DFT results

Within DFT-PBE, V4CP2 (P-62m) is found to have a mean density of states in a window of roughly ±0.4 eV centred on EF of 0.655 states/eV per atom.

Within SevenNet-l3i5+D3(BJ) (machine-learned potential), ScAl5N6 (R3) is found to have an elastic modulus C44 of 102.3 GPa, a Poisson's ratio (Voigt–Reuss–Hill average) of 0.284, a longitudinal wave speed cL in a polycrystal of 9.604 km/s, a polycrystalline transverse sound velocity of 5.273 km/s and an elastic Debye temperature θD of 788.3 K.